- copper (Cu) in Fm3̄m, No. 225, cleavage through a sheet of Ir on Cu sites in the (100) plane, 3.92 Ir atoms/nm² (1 per 4 primitive surface cells), charge-neutral supercell, cleaved between atomic layers 1.79 Å apart: r²SCAN (remark: not checked against measurements) rigid ΔW_sep per Ir atom (doped minus pure crystal) 0.62 eV, critical cleavage stress σ_c for rigid separation 26.8 GPa, relative change in maximum cleavage stress compared with the pristine crystal 13.9 %
- gas-phase dissociation W(CO)4(PMe3)⁺ → W(CO)3(PMe3) + CO⁺: ωB97M-V//ωB97X-D3(BJ) (remark: not checked against measurements; far from the other functionals) ΔE_diss(0 K) 9.13 eV
- monoclinic ZrO2 in P21/c, Ru on Zr's site, charge -3, spin 1/2, about C1 symmetry, nucleus: Zr with 7 O at 1.98 to 2.30 Å, 3.65 Å from the atom with the most spin: PBEsol on HSE06 geometries (remark: hardly checked against measurements for such a metal; this charge is never the stable one; the isotropic part lacks core polarization) b(⁹¹Zr) (axial hf coupling, A∥ = a + 2b) -0.69 MHz
- a Ga vacancy near the interface of Al2O3 on Ga-terminated GaAs(001), 0.1 Å into the GaAs from interface 1, the upper cation-terminated (001) face of GaAs against Al2O3, at a site bonded to 2 As + 3 O: HSE06 (remark: one site in one model; a metastable level; includes a wider rearrangement of the stack; not converged with the cell's size; this method missed its lab check) trap energy E_T − E_V for the -1/-2 transition, with respect to the a-Al₂O₃ valence band 3.63 eV, trap depth below the conduction band of amorphous Al₂O₃, -1/-2 transition 1.81 eV, E_t − E_v (-2/-3), GaAs 0.56 eV, (-2/-3) charge transition level below the CBM of GaAs 0.69 eV, trap energy E_T − E_V for the -2/-3 transition, with respect to the a-Al₂O₃ valence band 3.33 eV, trap depth below the conduction band of amorphous Al₂O₃, -2/-3 transition 2.11 eV
- copper dialuminide (CuAl₂) in I4/mcm, No. 140, free-standing 0.75 nm thick (101) film, 12-atomic-layer slab, both surfaces Al-terminated, unrelaxed spacing of 0.34 Å to the subsurface Cu layer, ordered F adlayer (4.3 atoms/nm²) on the top surface, T = 300 K, transport along [010]: r²SCAN (remark: not checked against measurements) ballistic conductance per unit width at E − E_F = -0.2 eV 5.67 G₀/nm, ballistic conductance per unit width at E − E_F = -0.1 eV 6.02 G₀/nm, ballistic conductance per unit width at E − E_F = +0.1 eV 5.72 G₀/nm, ballistic conductance per unit width at E − E_F = +0.2 eV 5.49 G₀/nm
- In3AlAs4 in P-43m, Ir on In's site, an ordered alloy, with the pure elements as reservoirs: r2SCAN+rVV10 with HSE06 band edges (remark: not checked against measurements) formation energy with the Fermi level at midgap 2.39 eV, most stable charge state with the Fermi level at midgap 1 e
- one H atom on free-standing graphene with a divacancy rebuilt as three pentagons and three heptagons: transition-state theory on rev-vdW-DF2 on r2SCAN+rVV10 geometries (remark: not checked against measurements; bonds of the sheet break open; rough, by a factor of ten or more; no tunnelling) decimal logarithm of the 25 °C crossing rate in s⁻¹ over the through-sheet barrier from the as-landed state -32.2, decimal logarithm of the 400 °C crossing rate in s⁻¹ over the through-sheet barrier from the as-landed state -6.8
- cubic calcium difluoride, V_F defect, net magnetization 1 μB (q = 0), 0 μB (q = -1): HSE06 (remark: such energies were too low in their lab check) vertical excitation energy from the defect level to the CBM, initial charge state -1 2.18 eV, photon energy of vertical emission on hole capture at charge -1, if radiative 7.26 eV
- hafnium at the Σ5 (210)[001] symmetric tilt grain boundary in fcc rhodium, one solute per 0.81 nm² of boundary area: RPBE (remark: the same calculation in r2SCAN missed its lab check) E_seg at the most favorable segregation site, relative to a substitutional site in bulk Rh (negative if bound) -0.45 eV
- Sn adatom on a freestanding 1T-phase PtSe₂ monolayer: HSE06 (remark: a charge is only barely stable; such values missed their lab check) (2+/+) CTL above the VBM 0.08 eV, (2+/+) CTL below the CBM 1.90 eV, absolute (+2/+1) transition level (vacuum level = 0) -6.05 eV, (0/-) CTL above the VBM 1.93 eV, (0/-) CTL below the CBM 0.04 eV, absolute (0/-1) transition level (vacuum level = 0) -4.20 eV
- HfF4(100), ligand transfer F* + Ti(NMe2)4 → NMe2* + TiF(NMe2)3, which hands NMe2 to a top Hf atom (originally bonded to 6 F), 1.52 nm² cell: ωB97M-V//r2SCAN+rVV10 (remark: not checked against measurements) energy of the deepest minimum found relative to the separated reactants -2.61 eV, reaction energy from the strongest-bound state located to the separated products 2.05 eV
- MnP-type NiSi (111) twin boundary with C in place of Si, solute coverage 2.63 atoms/nm²: LAK + Landauer transport (remark: the same calculation in r2SCAN missed its lab check on pure metals' clean boundaries; the functionals differ widely on the added resistance; may not be converged) solute-induced increase in specific grain boundary resistance 0.070 fΩ m², resistance-area product 1.70 fΩ m², mean reflection coefficient for electrons 50.7 %, area-normalized Landauer conductance 0.2992 ×10¹⁵ S/m²
- amorphous oxide of In and Zn in the atomic ratio 2:1, O atom (bonded to 3 In and 2 Zn; 3.30 Å from the defect) at an O vacancy (charge +2; the missing O was bonded to 3 In and 1 Zn; nearest metals In at 2.0 Å, Zn at 2.4 Å, In at 2.5 Å, In at 2.6 Å and Zn at 3.2 Å): r²SCAN (remark: such values missed their lab check; a learned potential made the glass) C_Q(¹⁷O) -2.35 MHz, asymmetry parameter of the nuclear quadrupole interaction 0.84
- polar orthorhombic (Pca21) Hf0.5Zr0.5O2 with La on 6.25% of the cation sites and Ta on 6.25% of the cation sites, clamped to the polar phase's (001) plane at 0% biaxial strain, in its own lowest orientation, one quasi-random Hf14Zr14La2Ta2O64 cell: r2SCAN+rVV10 volume per cation site 34.13 Å3, mean biaxial stress (tension positive) 0.1 GPa
- fluorinated monoclinic HfO₂(1̄11) at a coverage of 18.3 F nm⁻², recoil ejection of HfF from the surface, outward normal kick, whole HfF moiety, anchored by 4 Hf-O and 4 Hf-F bonds, Hf 2.02 Å below the highest atom, 1.31 nm² cell, 0 K: HSE06 on r2SCAN geometries (remark: not checked against measurements) neutral HfF removal energy at frozen geometry 20.72 eV
- InGaZnO4 (R3m) with Sn on 4% of the Zn sites (4.9×10²⁰ cm⁻³), crystal with Ga and Zn in separate layers, periodic array of neutral dopants, at the undoped r2SCAN lattice, no spin-orbit coupling: r²SCAN (remark: not checked against measurements; the mass is rough, as the band is strongly mixed) band velocity renormalization v/v_undoped at the Fermi surface (corrected for Brillouin-zone folding) 1.14
- gaseous SnCl3(StBu), name: (tert-butanethiolato)trichlorotin: G0W0@ωB97X-D3(BJ)//ωB97X-D3(BJ) binding energy of occupied level 1 counted down from the HOMO, degenerate levels counted once 9.8 eV
- tetragonal (P42/nmc) HfO2 with Na on 6.25% of the cation sites and compensating vacancies on 4.69% of the O sites, stress-free, one quasi-random Hf30Na2O61 cell: r2SCAN+rVV10 (remark: the tetragonal cell is distorted, and is tetragonal only on average) volume per cation site 33.02 Å3
- alpha-aluminium oxide in R3̄c, No. 167, Hf_Al–F_O pair, lowest formation energy configuration for each q: DD-r2SCAN (remark: not checked against measurements) V_rel (q = 0) 17.7 Å3, strain derivative of the formation energy in charge state 0 under tensile biaxial strain in the (001) plane -571 meV/%, minimum ∂E_form/∂ε over orientations, uniaxial tension along [100] with lateral relaxation, charge state 0 -213 meV/%, rate of change of the formation energy with uniaxial-stress tensile strain along [100], q = 0, highest value over orientations -181 meV/%
- amorphous In-Zn oxide (In:Zn = 1:1), O atom (bonded to 1 In and 3 Zn; 3.75 Å from the defect) at an O vacancy holding one H (charge +1; as H on metal; the missing O was bonded to 1 In and 3 Zn; nearest metals Zn at 2.0 Å, In at 2.2 Å, Zn at 2.3 Å, In at 3.0 Å and Zn at 3.1 Å): LAK on r2SCAN geometries (remark: such values missed their lab check; a learned potential made the glass; includes a lasting rearrangement of the glass) C_Q(¹⁷O) 1.98 MHz
- SiH₂I₂ adsorbed on the Si-terminated NbSi₂(101̄2) surface pre-covered by 5.2 I nm⁻², periodic surface cell of 1.53 square nanometres: r2SCAN+rVV10//rev-vdW-DF2 (remark: the same calculation in rev-vdW-DF2 missed its lab check on clean surfaces; the surface itself rearranges) chemisorption or physisorption energy (negative if bound) -0.71 eV
- freestanding (101)-oriented Hf₀.₅Zr₀.₅O₂ thin film 8 cation layers thick, cut from the ferroelectric orthorhombic Pca2_1 phase, polar direction c, Hf/Zr/Hf/Zr plane sequence, each surface loses 2 O per 37 Å² cell and gains 2 F per O lost: r2SCAN+rVV10 (remark: not checked against measurements; it may have no barrier to the lower form; only metastable) polar displacement at the film centre normalised to bulk, projected on the bulk polarisation direction 44 %, magnitude of the in-plane cation off-centering relative to the anions at the slab center 0.135 Å, polar displacement of cations relative to anions at the film center, toward the positive surface 0.045 Å
- fluorine interstitial (F_i) in a-InGaZnO₄ quenched at a rate of 270 K/ps, mean value over the sites: DD-PBE0 + transition-state theory with r2SCAN prefactors (remark: a learned potential made the glass; not checked against measurements; a lower hop is often missed; one hop doesn't show how mobile it is) log₁₀(k/s⁻¹) for the lowest-barrier F hop to another site, q = -1, 100 °C -0.1, log₁₀(k/s⁻¹) for the lowest-barrier F hop to another site, q = -1, 250 °C 3.7, log₁₀(k/s⁻¹) for the lowest-barrier F hop to another site, q = -1, 400 °C 5.7
- reaction HI* → H* + I* on Si-terminated PtSi(011) (axes b < a < c) precovered with 6.3 I per nm², periodic surface cell of 1.58 square nanometres: RPBE//rev-vdW-DF2 (remark: the surface itself rearranges) reaction barrier measured from the adsorbed reactant 1.69 eV, E_TS − E(separately adsorbed products) 0.86 eV, transition-state energy relative to the gas-phase reactant 1.74 eV
- hydrogenated amorphous silicon (a-Si:H) containing 10% hydrogen (H₁₂Si₁₀₈ supercell), reaction Si-Si + H2S → Si-SH + H-Si of one molecule with one Si-Si bond, typical-bond average, N = 3: rev-vdW-DF2 on r2SCAN+rVV10 geometries (remark: the same calculation in r2SCAN+rVV10 missed its lab check on reaction energies; a learned potential made the glass; some cells of the glass have a lower form; many such bonds gave no path; at some sites the attacked bond doesn't fully break) reaction energy relative to the gas-phase molecule and the pristine glass (negative = exothermic) 0.76 eV
- the aqueous cleavage of the Ge-N bond of GeF3-NH2 (a cluster model of the oxidised surface of a nitride of Ge) by HCl, 3 further explicit waters, etchant at 1 mol/L, its parts already together, associative path: ωB97M-V/SMD//B3LYP-D4 (remark: this method missed its lab check; no saddle was found, so a constrained structure stands in for it) electronic energy change from the separated reactants to the first transition state (forming the Ge-Cl bond) -24.5 kJ mol⁻¹
- 3C-carborundum, C_Si–B_Si pair, lowest formation energy configuration for each q: DD-r2SCAN (remark: not checked against measurements) V_rel (q = 0) -13.2 Å3, minimum dE_f/dε over defect orientations for biaxial tensile strain in the (001) plane, charge state 0 219 meV/%, upper bound over defect orientations of the formation energy change per unit tensile biaxial strain in the (001) plane, defect charge 0 281 meV/%, minimum ∂E_form/∂ε over orientations, uniaxial tension along [110] with lateral relaxation, charge state 0 69 meV/%, rate of change of the formation energy with uniaxial-stress tensile strain along [110], q = 0, highest value over orientations 181 meV/%
- hydroxylated (001) face of anatase-phase TiO₂ bearing 4.7 terminal OH groups per square nanometer, C atom (in C11H18OTi; bonded to 3 H and O) of the adsorbed product of the step O-H* + O-Ti(C5Me5)(OMe)2* → (O)2Ti(C5Me5)(OMe)* + MeOH (earlier: Ti(C5Me5)(OMe)3 binds at O-H and loses OMe as MeOH), 0.78 nm⁻² coverage: HSE06 ΔSCF on r2SCAN+rVV10 geometries (remark: not checked against measurements; the real surface's full reconstruction is left out; the product may have lower forms) core-level C 1s binding-energy shift (relative to C bonded to 3 H and O in gaseous Ti(C5Me5)(OMe)3) 0.40 eV
- a-In–Ga–Zn–O with cation ratio In:Ga:Zn = 10:1:1, O atom (of a hydroxyl; neighbours Zn at 2.05 Å (which has 5 O), In at 2.26 Å (6 O), In at 2.27 Å (6 O); H at 0.968 Å; 0.97 Å from the defect) at interstitial H (charge +1; as a hydroxyl; nearest metals Zn at 2.5 Å, In at 2.7 Å, In at 2.8 Å, In at 2.8 Å and In at 3.4 Å): LAK ΔSCF on r2SCAN geometries (remark: a learned potential made the glass; without the cell's charged background, about 0.2 eV higher per unit of positive charge) O 1s chemical shift in binding energy, referenced to the average of all O sites in the defect-free film 1.95 eV
- a free-standing (100) film of 6 cation layers cut from body-centred tetragonal (P42/mnm) AlN, indexed on a 5.3 × 5.3 × 3.1 Å cell, 2×1 cell, with 2 HF taken up on each face per 33 Å² cell: one-shot HSE06 on r2SCAN+rVV10 orbitals and geometries (remark: not checked against measurements; sensitive to the arrangement of H; the k-mesh can miss a band edge) EA (bulk band edge, mean of both faces) 3.90 eV
- MoO2(acac)2 adsorbed on Mo(321) precovered with 5.4 CH3 per nm², 1.67 nm² cell, acac: acetylacetonate: optB88-vdW//rev-vdW-DF2 (remark: the same calculation in rev-vdW-DF2 missed its lab check on clean surfaces; the layer rearranges into a higher form than its reference, and a lower one may exist; an adsorbed state may be short-lived; the search may have missed a lower arrangement of the layer; it binds differently on the clean surface) E_ads − E_ads(clean surface), positive if weaker 2.14 eV
- first reaction intermediate in the aqueous-phase scission of the W–O linkage of WO₂(OH)–OWO₂OH (modelling WO₃) by F⁻, 4 further explicit waters, etchant at 1 mol/L, a path on which the metal first binds the new group; at this point: with the bond whole and a new group other than water on the metal: ωB97M-V/SMD//B3LYP-D4 WBI(W–O_leaving) 0.74, intrinsic atomic orbital partial charge on the central tungsten atom 2.08 e, charge of the departing O atom in the intrinsic atomic orbital basis -0.84 e, Wiberg bond index of the newly formed W–F bond 0.34